Compound  Space group  System  Theory  Remark  Result
(Zn, Zr) co-doped layered hexagonal Al0.75Sc0.25N with 8.33% Zn and 8.33% Zr on the cation sites, layers held flat  -  stress-free, one quasi-random Al28Sc12Zr4Zn4N48 cell  LDA  the same calculation in HSE06 missed its lab check  theoretical energy band gap (counting any defect levels) 1.06 eV
CdTe  -  Cl_{Te}-In_{Cd} complex, charge 0, atom: Cl with 3 Cd at 2.75 to 2.76 Å and 1 In at 3.31 Å, part of the defect  PBEsol ΔSCF on r2SCAN geometries  such values missed their lab check, which had only other elements  Cl 2p core-level binding energy shift relative to substitutional Cl on the Te site in charge state +1 -0.44 eV
clean GaP(001)-2×4 with mixed dimers  -  reaction Si2H6(g) → SiH3* + SiH3* (dissociative adsorption; SiH3 goes to the Ga atom and SiH3 to the P atom) at the two atoms of one dimer (bare Ga and bare P), 2.36 nm² cell  r2SCAN+rVV10  so low a frequency is only rough  lower bound on the magnitude of the unstable-mode frequency at the transition state 142 cm^-1
non-crystalline In–Ga–Zn oxide with [In]:[Ga]:[Zn] = 3:2:1  -  O atom (bonded to 2 In and 1 Ga at 1.81 to 2.16 Å), defect-free, quenched sample 3  LAK on r2SCAN geometries  such values missed their lab check; a learned potential made the glass  electric quadrupole coupling constant C_Q of the O-17 nucleus 4.95 MHz
La2O3(0001) (hexagonal, hydroxylated, 10.0 OH/nm²)  -  band of the bend of OH bonded to three La (mixed with the bend of OH bonded to Hf and two La; the 2nd highest in wavenumber of 4 such; 2 modes per cell) at the reacting site before the step O-H* + O-HfCl3* → (O)2HfCl2* + HCl (earlier: HfCl4 binds at O-H and loses Cl as HCl), 1.2 nm² cell  PBEsol  not checked against measurements; one of several forms of this termination; rough, from few k-points  IR intensity per cell summed over both in-plane directions 210 km/mol
surface reaction Si3H8* → SiH3SiHSiH3* + H* on the silicon-terminated (111) face of C54-phase TiSi2 at an initial CH3CH(CH3)O coverage of 4.4 per nm²  -  1.36 nm² cell  r2SCAN+rVV10//rev-vdW-DF2  the same calculation in rev-vdW-DF2 missed its lab check on clean surfaces' barriers; the surface itself rearranges; the layer rearranges into a lower form than its reference; an adsorbed state may be short-lived; it may split as it lands; the layer has a lower arrangement that the search missed; counts from the reactant's rearranged layer; the top may be too high, as its layer is in a higher form than the reactant's; the search may have missed a lower arrangement of the layer  energy barrier for the surface reaction from the adsorbed initial state 1.82 eV
Al(CH3)(ads) on Rh(100)  -  1.16 nm² cell  RPBE//rev-vdW-DF2  not checked against measurements; the surface itself rearranges; a forced packing, past saturation  adlayer formation energy per adsorbate at 13.8/nm², with bulk Al, gaseous CH4 and gaseous H2 as reference states 0.54 eV
HfZrO4  Pc  vacancy of O next to a vacancy of Zr, on the O site with 1 Hf + 2 Zr neighbours at a mean 2.11 Å, net spin 1 μB at charge -1 and 0 μB at charge -2  DD-r2SCAN  one charge is never the lowest (negative U); such values missed their lab check  vertical transition energy for radiative electron capture, initial charge state -1 2.99 eV; vertical photoionization energy for electron emission from charge state -2 5.89 eV
amorphous ternary oxide containing indium and gallium in a mole ratio of 1 to 5  -  O atom (bonded to 4 Ga; 3.94 Å from the defect) at an O vacancy holding two H (charge +2; as one H on metal and a hydroxyl; the missing O was bonded to 3 Ga; nearest metals Ga at 1.8 Å, Ga at 2.1 Å, Ga at 2.1 Å, Ga at 3.1 Å and Ga at 3.6 Å)  HSE06 on r2SCAN geometries  such values missed their lab check; a learned potential made the glass  electric quadrupole coupling constant C_Q of the O-17 nucleus -3.23 MHz
amorphous In-Zn oxide (In:Zn = 1:1)  -  In atom (bonded to 5 O; 3.21 Å from the defect) at interstitial H (charge -1; as H on metal; nearest metals Zn at 1.6 Å, In at 1.9 Å, Zn at 2.2 Å, In at 3.2 Å and In at 3.2 Å)  LAK on r2SCAN geometries  such values missed their lab check, which had only other elements; a learned potential made the glass; usually not the lowest form at this charge; the sign means little, as η is near 1  ¹¹⁵In nuclear quadrupole coupling constant (C_Q) -158 MHz
low-density amorphous InGaZnO4 (5.24 g/cm³)  -  Zn atom (neighbours O at 1.95, 1.99 and 2.03 Å; H at 1.65 Å; nearest metal Ga at 2.74 Å; 1.65 Å from the defect) at an O vacancy with one H 2.1 Å away (charge -1; as H on metal; the missing O was bonded to 2 Ga and 1 Zn; the metals nearest to the vacant site are Ga at 1.4 Å, Ga at 1.4 Å, Zn at 1.9 Å, Ga at 3.8 Å and In at 3.8 Å)  HSE06 ΔSCF on r2SCAN geometries  not checked against measurements; a learned potential made the glass; metals trap two of the electrons, and in HSE06 such forms are almost never as stable as charge +1; without the cell's charged background, about 0.2 eV higher per unit of positive charge  Zn 2p core-level shift (CLS) from the mean Zn binding energy in the pristine film -0.04 eV
hydroxylated monoclinic (-111) HfO2 with surface densities of 2.3 × 10¹⁴ cm⁻² terminal OH, 2.3 × 10¹⁴ cm⁻² bridging OH and 2.3 × 10¹⁴ cm⁻² H2O  -  intact adsorbed aniline, coverage 0.76 per nm²  r2SCAN on r2SCAN+rVV10 geometries  -  vacuum level (VL) shift due to the adsorbate, referenced to the adsorbate-free surface -0.45 eV
thermal ALD of Cu on Cu(111) from [CuCl]3, then Al(CH3)3  -  doses: 10 Pa for 2 s then 100 Pa for 10 s, with 5 s purges  a mean-field microkinetic model on r2SCAN+rVV10//rev-vdW-DF2 (worse than guessing on published processes)  this model missed its lab check; growth may be false or begin too cold, as the functionals may put it too far downhill; saturation is unsure, as dense layers rebuild the surface; self-limited growth, with solid C favoured  net Cu atom uptake per ALD cycle at 200 °C 11 atoms/nm²; net Cu atom uptake per ALD cycle at 300 °C 29 atoms/nm²
N* on Mo(110) at an acac* precoverage of 2.3 nm⁻²  -  1.75 nm² cell, acac: acetylacetonate  rev-vdW-DF2  the layer has a lower arrangement that the search missed  shortest N–Mo bond length between adsorbate and surface 1.96 angstrom
3C-SiC  F-43m  Ru_{Si} defect, 3C polytype, charge +1, spin 1/2, about D2d symmetry, nucleus: Ru with 4 C at 1.96 Å, part of the defect and with the most spin  r2SCAN on HSE06 geometries  transition-metal guests' couplings missed their lab check; the orbital term is left out, and may be large  ¹⁰¹Ru isotropic hyperfine constant 40.5 MHz; axial HFC constant b for Ru-101 (A_parallel = a + 2b) -24.9 MHz
m-ZrO2  -  Li_{Zr} defect, charge -2, spin 1/2, about C1 symmetry, nucleus: Zr with 7 O at 2.05 to 2.27 Å, 4.77 Å from the atom with the most spin  PBEsol on HSE06 geometries  this charge is never the stable one; the isotropic part lacks core polarization  ⁹¹Zr anisotropic hyperfine coupling constant b (A∥ = a + 2b) -0.95 MHz
single Mo atom on freestanding 1H-phase MoS2 monolayer with both S atoms removed from each of two neighbouring columns  -  at the transition state for passing through  r2SCAN+rVV10  -  deformation energy of the sheet 4.06 eV
Si–Si bond-breaking reaction of HF2⁻ with SiH3-SiH3, a cluster model for silicon, in water  -  1 further explicit water, etchant at 1 mol/L, associative path  ωB97M-V/SMD//B3LYP-D4  this method missed its lab check; with so few waters the separated reactants lie too high, so the etchant seems too reactive  electronic energy of the reactant complex relative to the isolated reactants -11.3 kJ mol⁻¹; electronic energy change on forming the intermediate adduct from the isolated reactants 12.8 kJ mol⁻¹; relative electronic energy of TS2 (Si-Si breaking and 2 H transfers) vs. separated reactants 65.7 kJ mol⁻¹; electronic energy of the post-reactive complex measured from the reactants at infinite separation -131.1 kJ mol⁻¹
clean silver (111) surface  -  reaction CoCp(CO)2 → Co(C5H5)(CO)* + CO* (dissociative adsorption), 1.15 nm² cell  RPBE//r2SCAN+rVV10  not checked against measurements  adsorption energy before reaction, E(adsorbed) − E(separated) 0.51 eV; reaction energy from separated reactants to product 1.50 eV; energy change from the separated reactants to the product, at the best site located 1.53 eV
a shorted capacitor of polar (Pca21) Hf0.5Zr0.5O2 (001) between Ti-ended TiN(111) electrodes  -  8 cation planes thick, ordered alloy, rock-salt TiN strained to fit the film, abrupt single-domain model, polarization counted from cubic fluorite, with 1 O added for each outermost cation at its top interface, polarized toward the top interface  TASK on r2SCAN+rVV10 geometries  not checked against measurements; a band edge is near the Fermi level in r2SCAN+rVV10, so carriers may spill into the film; electrons in the film probably pin an interface's barrier; the reference film became distorted at an interface  electron barrier shift ΔΦe at the upper interface (nonstoichiometric minus stoichiometric) -0.13 eV
polar orthorhombic (Pca21) ZrO2 with Sc on 12.5% of the cation sites and compensating vacancies on 3.12% of the O sites  -  (001) film at +2% biaxial strain, one quasi-random Zr28Sc4O62 cell, single domain, axis 1 the long one and 3 along the polarization as counted from fluorite  PBEsol  not checked against measurements  piezoelectric coefficient e33 -1.54 C/m2; piezoelectric coefficient e31 -1.78 C/m2; piezoelectric coefficient e32 -1.66 C/m2; piezoelectric coefficient e15 -0.31 C/m2; piezoelectric coefficient e24 0.52 C/m2
elementary step CH2N* → HCN* + H* on the Si-terminated (110) surface of Mo3Si at a preadsorbed Si coverage of 17.7 nm⁻²  -  1.35 nm² cell  harmonic transition-state theory on RPBE//rev-vdW-DF2  the surface itself rearranges; the layer rearranges into a higher form than its reference, and a lower one may exist; the search may have missed a lower arrangement of the layer  log10 of the forward rate constant in s⁻¹ at 200 °C -0.1; log10 of the forward rate constant in s⁻¹ at 300 °C 2.3; log10 of the forward rate constant in s⁻¹ at 400 °C 4.0
MgO  -  N_{O}-N_{O} complex, charge -1, spin 1/2, about D2h symmetry, nucleus: O with 6 Mg at 2.07 to 2.11 Å, 3.02 Å from the atom with the most spin, mean of 4 alike  PBEsol on HSE06 geometries  -  isotropic ¹⁷O hyperfine constant A_iso 1.06 MHz; A_dip(¹⁷O) (A∥ = A_iso + 2A_dip) -0.10 MHz; nuclear quadrupole coupling constant of ¹⁷O 0.42 MHz; Voronoi spin population of the atom -0.001 electrons
h-BN  -  C_{B}-Mg_{B} complex, at the measured lattice, charge +1, spin 1/2, about C1 symmetry  r2SCAN on HSE06 geometries  -  total spin population on the B atoms 0.02 electrons; total spin population on the C atoms 0.00 electrons; total spin population on the Mg atoms 0.00 electrons; total spin population on the N atoms 0.98 electrons